First-principles data

## 2H-aluminium nitride, Na atom occupying an Al lattice site (Na(Al))
DFT-r2SCAN results
distance from the Na atom to its nearest neighbour, N (charge -1): 2.16 Å
displacement of the Na atom from the lattice site (charge -1): 0.05 Å

## ordered In0.125Al0.875N (Cm, no. 8), Na interstitial defect (Na(i)), atomically ordered alloy
DFT-HSE06 results
distance from the Na atom to its nearest neighbour, N (charge +1): 2.10 Å

## hexagonal boron nitride, Na atom occupying a B lattice site (Na(B))
DFT-HSE06 results
distance from the Na atom to its nearest neighbour, N (charge +1): 2.24 Å
displacement of the Na atom from the lattice site (charge +1): 1.38 Å
distance from the Na atom to its nearest neighbour, N (charge 0): 2.23 Å
displacement of the Na atom from the lattice site (charge 0): 1.33 Å
distance from the Na atom to its nearest neighbour, N (charge -1): 2.22 Å
displacement of the Na atom from the lattice site (charge -1): 1.21 Å

## alpha-trisilicon tetranitride, Na interstitial defect (Na(i))
DFT-r2SCAN results
remark: this charge state isn't settled
distance from the Na atom to its nearest neighbour, N (charge -1): 2.36 Å

## Al3 N4 Y1 (Cm, no. 8), Na interstitial defect (Na(i)), atomically ordered alloy
DFT-r2SCAN results
distance from the Na atom to its nearest neighbour, N (charge +1): 2.31 Å

## wurtzite indium mononitride, Na interstitial defect (Na(i))
DFT-HSE06 results
distance from the Na atom to its nearest neighbour, N (charge +1): 2.28 Å

## Si2CN4 (silicon carbodiimide nitride) (Aea2, no. 41), Na interstitial defect (Na(i))
DFT-r2SCAN results
distance from the Na atom to its nearest neighbour, N (charge +1): 2.42 Å

## ordered Sc0.125Al0.875N (Cm, no. 8), Na atom occupying an Al lattice site (Na(Al)), ordered compound, not a random alloy, Wyckoff site 2a, 4 × N at d_avg = 1.91 Å
DD-RSH-CAM results
remark: this charge state isn't settled
distance from the Na atom to its nearest neighbour, N (charge +4): 2.20 Å
displacement of the Na atom from the lattice site (charge +4): 2.01 Å
distance from the Na atom to its nearest neighbour, N (charge -1): 2.18 Å
displacement of the Na atom from the lattice site (charge -1): 0.12 Å
distance from the Na atom to its nearest neighbour, N (charge -2): 2.19 Å
displacement of the Na atom from the lattice site (charge -2): 0.05 Å